{"formula": "Al-doped HfO₂/SiO₂/Si(001)", "case": "O atom (bonded to 2 Si at 1.59 to 1.66 Å with an angle of 150°; 3.3 Å from the defect's centre; 1.0 Å into the amorphous SiO2 from the Si/SiO2 interface at the channel's upper face) at a Si dangling bond (backed by three Si) (charge -1; 0.3 Å into the Si from the Si/SiO2 interface at the channel's upper face) in a stack", "xc": "HSE06 ΔSCF", "remark": "atoms' shifts narrowly missed their lab check; one small model of the interface", "O 1s BE shift vs. the mean BE inside defect-free a-SiO₂ on the channel's top surface [eV]": -1.21}
{"formula": "fluorinated α-Al₂O₃(0001) with 15.3 F/nm²", "case": "ligand transfer F* + BCl3 → Cl* + BFCl2, which hands Cl to a top Al atom (originally bonded to 3 O and 3 F), surface area of 1.37 nm² per cell", "xc": "transition-state theory on RPBE//r2SCAN+rVV10", "remark": "r2SCAN+rVV10 missed its lab check on barriers; a surface atom is also pulled from its site", "log10 r (r in s⁻¹ per free site) from the gas phase at 1 Torr, 150 °C": -33.6, "log10 r (r in s⁻¹ per free site) from the gas phase at 1 Torr, 250 °C": -26.8, "log10 r (r in s⁻¹ per free site) from the gas phase at 1 Torr, 350 °C": -22.2}
{"formula": "HfCl4 adsorbed on amorphous HfO2 with 6.7 OH per nm²", "case": "coverage 0.84 per nm², intact", "xc": "r2SCAN+rVV10", "remark": "not checked against measurements; one small patch, and a learned potential made the glass", "adsorption energy (negative if bound) [eV]": -2.85}
{"formula": "the gas-phase dissociative ionization e⁻ + Si(O)H2 → SiH2⁺ + O + 2 e⁻", "xc": "CCSD(T)//ωB97X-D3(BJ)", "remark": "not checked against measurements", "thermochemical onset at 0 K [eV]": 15.35}
{"formula": "polar orthorhombic (Pca21) ZrO2 with Sc on 6.25% of the cation sites and compensating vacancies on 1.56% of the O sites", "case": "clamped to the polar phase's (111) plane at -3% biaxial strain, in its own lowest orientation, one quasi-random Zr30Sc2O63 cell", "xc": "r²SCAN", "remark": "not checked against measurements", "total energy difference with respect to the Pca2_1 ferroelectric film [meV per formula unit]": -1.7}
{"formula": "Si-I", "case": "(Coᵢ–Al_Si) defect complex, charge 0, spin 1, about C3v symmetry, nucleus: Al with 4 Si at 2.38 to 2.47 Å and 1 Co at 2.42 Å, part of the defect, 2.42 Å from the atom with the most spin", "xc": "PBEsol on HSE06 geometries", "aluminum-27 nuclear quadrupole coupling eQV_zz/h [MHz]": -12.2, "atomic spin population (Voronoi partitioning) [electrons]": 0.102}
{"formula": "gaseous GaF2(NMe2)", "xc": "RPBE//r2SCAN+rVV10", "remark": "only r2SCAN+rVV10 has a lab check's verdict", "ΔE for 2 monomers → dimer, per dimer [eV]": -1.77}
{"formula": "polar orthorhombic Pca2₁ Hf₀.₅Zr₀.₅O₂ with an O vacancy at the 180° domain wall on (010)", "case": "X_2^- mode keeps its sign across the DW, polar layers unshifted, [001] layered cation ordering, q = 0, O_4c site at (0.25, 0.25, 0.25) in the nonpolar reference cell, 1 defect/53 Å² of DW, DW motion by O shifts inside the cation tetrahedra", "xc": "r2SCAN+rVV10", "remark": "not checked against measurements", "E_b (wall step through the defect, easier direction) [eV]": 0.096, "activation energy of the single wall step that crosses the defect, taken in the harder direction [eV]": 0.191, "highest overall energy barrier for domain-wall motion past the defect in the easier direction [eV]": 0.207, "overall migration barrier of the domain wall past the defect in the harder direction [eV]": 0.233, "domain-wall propagation barrier in the absence of the defect, at equal wall area [eV]": 0.141}